Calculated properties

Q: What does BLYP give for Si2BGe (#12) (constrained to the Si2CGe lattice)?
A: The Fermi-surface average of v_F is 7.546 10⁵ m/s.

Task: estimate the optB88-vdW result for Sr2IrGe (#160) (remark: doubtful).
Answer: Fermi-surface average of v_F 3.281 10⁵ m/s

Q: What does WC give for WCo2Ni (#123)?
A: The Fermi-surface average of v_F is 2.371 10⁵ m/s.

Task: estimate the WC result for NbAg2 (#71) (remark: doubtful).
Answer: Fermi-surface average of v_F 3.368 10⁵ m/s

Q: What does HSE give for AuPTe (#8) (ε_[010] = -2.4%, uniaxial) (remark: doubtful)?
A: The Fermi-surface average of v_F is 7.921 10⁵ m/s.

Task: estimate the GGA-PBEsol result for CaAl2 (R-3m) (remark: doubtful).
Answer: Fermi-surface average of v_F 6.542 10⁵ m/s

Q: What does LAK give for Ag2NiSn (#156) (remark: doubtful)?
A: The Fermi-surface average of v_F is 6.009 10⁵ m/s.

Task: estimate the AM05 result for CdZr2Mo (#123) (remark: doubtful).
Answer: Fermi-surface average of v_F 3.508 10⁵ m/s

Q: What does GGA-PBEsol give for alpha-Ta2C (under biaxial strain of -4.5% in the (10-10) plane) (remark: doubtful)?
A: The Fermi-surface average of v_F is 4.166 10⁵ m/s.

Q: What does GGA-PBEsol give for PuIn2 (P6/mmm) (remark: not the ground state)?
A: The Fermi-surface average of v_F is 1.509 10⁵ m/s, the spin polarization P close to the Fermi level is 75.48 % and the largest local magnetic moment (spin contribution) is 5.265 Bohr magnetons.

Q: What does r²SCAN give for AgInSeTe (#160) (under biaxial strain of +1.2% in the (0001) plane) (remark: doubtful)?
A: The Fermi-surface average of v_F is 3.282 10⁵ m/s.

Task: estimate the LDA result for Cu2Se (P-3m1) (remark: doubtful).
Answer: Fermi-surface average of v_F 5.057 10⁵ m/s

Q: What does MVS give for GaS (P63/mmc) (started as NiAs type)?
A: The Fermi-surface average of v_F is 7.807 10⁵ m/s.

Task: estimate the BEEF-vdW result for AgCuIn2 (P-6m2) (remark: doubtful).
Answer: Fermi-surface average of v_F 9.703 10⁵ m/s

Task: estimate the GGA-PBEsol result for HfCo2Sn (#225) (constrained to the TiCo2Sn lattice).
Answer: Fermi-surface average of v_F 2.389 10⁵ m/s, spin polarization P close to the Fermi level -22.03 % and largest local magnetic moment (spin contribution) 0.921 Bohr magnetons

Task: estimate the rVV10+U result for Lu2ZnSi (#123).
Answer: Fermi-surface average of v_F 4.655 10⁵ m/s

Task: estimate the vdW-DF2 result for MnFePtNi (Pmmm) (remark: doubtful).
Answer: Fermi-surface average of v_F 2.814 10⁵ m/s

Q: What does WC give for V2Cu (#69) (under biaxial strain of +2.4% in the (001) plane)?
A: The Fermi-surface average of v_F is 3.197 10⁵ m/s, the energy relative to the unstrained structure is 11.68 meV atom⁻¹ and the mean biaxial stress (tension positive) is 5.784 GPa.

Task: estimate the TM result for MgSc2Fe (#123) ((001) plane strained biaxially by +2%, remaining dimensions unchanged) (remark: doubtful).
Answer: Fermi-surface average of v_F 3.161 10⁵ m/s

Q: What does GGA-PBEsol give for ErV2 (#191)?
A: The Fermi-surface average of v_F is 1.293 10⁵ m/s, the spin polarization P close to the Fermi level is -55.26 %, the VRH shear modulus G is 32.07 GPa, the VRH Young's modulus is 87.26 GPa, the elastic constant C11 is 169.9 GPa and the elastic constant C12 is 101.8 GPa.

Task: estimate the vdW-DF-cx result for ScPt2Ga (#123) (remark: doubtful).
Answer: Fermi-surface average of v_F 6.268 10⁵ m/s

Q: What does r²SCAN give for AuAg (#221) (remark: doubtful)?
A: The Fermi-surface average of v_F is 12.10 10⁵ m/s.

Q: What does BEEF-vdW give for ReMn2Ga (#225)?
A: The Fermi-surface average of v_F is 2.434 10⁵ m/s, the VRH shear modulus G is 109.3 GPa, the VRH Young's modulus is 287.0 GPa, the elastic constant C11 is 370.2 GPa, the elastic constant C12 is 197.2 GPa and the elastic constant C44 is 127.9 GPa.

Task: estimate the vdW-DF3-opt2 result for NbAu2 (#191) ((11-20) plane strained biaxially by -4.5%, remaining dimensions unchanged) (remark: doubtful).
Answer: Fermi-surface average of v_F 6.025 10⁵ m/s